Q: What does DD-RSH-CAM give for Mn substituting for B in h-boron nitride (remark: less sure for a partly filled d or f shell; a charge may not be stable; this method missed its lab check)?
A: The transition level above valence band (-1/-2) is 6.55 eV and the transition level below conduction band (-1/-2) is 0.18 eV.

Q: What does G0W0 from r2SCAN + r2SCAN relaxation energies give for interstitial As in Si2CN4 (space group Aea2) (remark: a lower state may be missing; the host's gap may be too narrow; not converged with the cell's size; not checked against measurements)?
A: The transition level above valence band (+1/0) is 2.84 eV and the transition level above valence band (0/-1) is 3.55 eV.

Q: What does HISS give for a vacancy of Ga next to a vacancy of N in wurtzite GaN (space group P63mc) (net spin 0 μB at charge 0 and 1 μB at charge -1) (remark: this method missed its lab check)?
A: The transition level above valence band (0/-1) is 2.04 eV and the transition level below conduction band (0/-1) is 2.02 eV.

Q: What does DD-RSH-CAM give for Pb on Y's site in cubic Y2O3 (space group Ia-3) (on the 8a site with 6 O neighbours at a mean 2.28 Å) (remark: spin-orbit coupling matters here, and is left out; the host's gap may be too wide; this method missed its lab check)?
A: The transition level above valence band (+1/-1) is 3.70 eV and the transition level below conduction band (+1/-1) is 3.38 eV.

Task: estimate the r2SCAN+rVV10 with HSE06 band edges result for a Cl interstitial in 2H-tungsten diselenide (space group P63/mmc) (remark: a lower state may be missing).
Answer: transition level above valence band (+1/-1) 0.23 eV and transition level below conduction band (+1/-1) 1.27 eV

Task: estimate the DD-RSH-CAM result for Si substituting for Se in rhombohedral indium monoselenide (substitutional site 3a, coordination number 3 with In ligands, mean bond length at the site 2.65 Å) (remark: a charge may not be stable).
Answer: transition level above valence band (-1/-2) 1.32 eV and transition level below conduction band (-1/-2) 0.13 eV

Task: estimate the DD-r2SCAN result for N on O's site in monoclinic HfO2 (space group P21/c) (on the O site with 4 Hf neighbours at a mean 2.20 Å, net spin 1 μB at charge 0 and 0 μB at charge -1, in a metastable form at charge 0) (remark: one charge is never the lowest (negative U)).
Answer: transition level above valence band (0/-1) 1.99 eV and transition level below conduction band (0/-1) 4.59 eV

Task: estimate the PBEsol on r2SCAN geometries result for an Ru atom inserted into amorphous Si2N2O (average of the lowest-energy sites of the cells) (remark: not checked against measurements; a learned potential made the glass; the guest binds to a flaw of the glass in some cells; this method may prefer other sites; inside a band).
Answer: transition level above valence band (+3/+2) -1.13 eV

Q: What does HSE06 hybrid DFT give for H substituting for N in sinoite (disilicon dinitride oxide) (remark: the host's gap may be too narrow)?
A: The transition level above valence band (+2/0) is 2.00 eV, the transition level below conduction band (+2/0) is 4.60 eV, the transition level above valence band (0/-2) is 4.94 eV and the transition level below conduction band (0/-2) is 1.65 eV.

Q: What does rev-vdW-DF2 give for gold adatom on free-standing single-layer 1T-ZrS2 (remark: a shallow level, mostly set by the cell's size; depends on the cell's size; such values missed their lab check)?
A: The transition level above valence band (+1/0) is 0.93 eV, the transition level below conduction band (+1/0) is 0.21 eV and the transition level relative to the vacuum level (+1/0) is -5.66 eV.

Q: What does HSE06 hybrid DFT give for a H interstitial adjacent to F substituting for O in quartz-type germanium dioxide (ground-state structure at each charge state q) (remark: the pair may not be bound; not checked against measurements)?
A: The transition level above valence band (+2/0) is 3.41 eV.

Task: estimate the rev-vdW-DF2 result for vanadium on Mo's site beside a vacancy of Se in free-standing monolayer 2H-MoSe2 (remark: such values missed their lab check).
Answer: transition level above valence band (-1/-2) 2.21 eV, transition level below conduction band (-1/-2) -0.72 eV and transition level relative to the vacuum level (-1/-2) -3.32 eV